Crystal; Symmetry; Functional; Result
Y2PdPt4Si3; P-4m2, no. 115; DFT (r2SCAN); "ε_2^inter(0.5 eV) 61; ε_2^inter(0.75 eV) 42; ε_2^inter(1 eV) 34; ε_2^inter(1.25 eV) 23; ε_2^inter(1.5 eV) 21; ε_2^inter(2 eV) 12"
Tl3CuZn2F9; C2/m, no. 12; DFT (r2SCAN); "shortest Cu–F distance 1.95 Å; shortest Zn–F distance 1.99 Å; shortest Tl–F distance 2.76 Å"
Mo6GaAl; Pm-3; DFT (r2SCAN); g(E_F) 0.45 per eV per atom
Y2AgSn; Amm2; DFT (r2SCAN); "V_zz at the Ag nucleus -4.37 ×10²¹ V/m²; η_Q(Ag) 0.75; V_zz at the Sn nucleus -4.77 ×10²¹ V/m²; η_Q(Sn) 0.07"